Calculated properties

Within PBEsol, the (100) surface of CeS2 in P4/nmm (8.0 Å film) is found to have an IP of 6.36 eV.